First-principles data

Q: What does DFT-PBEsol give for the (001) surface of W in Pm-3n (8.2 Å film)?
A: The surface energy is 3.68 J/m2.
In the lab, W (Im-3m) shows a mean surface energy of 2.9 J/m² (crystal-vapor).

Task: estimate the DFT-r2SCAN result for the neutral Hf self-interstitial (Hf_i) in Hf3N8Zr3 in Imm2 (supercell size: 28 atoms, reference: pure elements).
Answer: defect formation energy 1.31 eV

Q: What does DFT-PBEsol give for a neutral La vacancy (VLa) in ThCr2Si2-type Co2LaP2 (25-atom host supercell) (remark: doubtful: the result may have an error that comes from the set-up or the analysis)?
A: The mean outward shift of the defect site's first shell of neighbours is -0.015 Å.

Task: estimate the HSEsol result for the (110) face of cubic HgTe in F-43m (thickness t = 9.4 Å).
Answer: ionization energy 5.48 eV
When HgTe (F-43m) is measured, the ionisation energy is 5.5 eV (photoelectric threshold).

Q: What does DFT-PBEsol give for the (001) surface of HfTiSi in Cmcm (8.6 Å film)?
A: The work function is 3.91 eV.

Q: What does DFT (LDA) give for CdCl4Mg in P2/c?
A: The mean electron mass is 0.42 m_e.

Q: What does rev-vdW-DF2 give for a P-for-Te substitution (PTe) (3-fold site) in S2Sb2SnTe2 in R3m (1 of 8 replaced)?
A: The computed gap between filled and empty levels is 0.000 eV.

Q: What does DFT-PBE give for Al2As3Ga8PSb6 in P1?
A: The volume is 27.0 Å³/atom.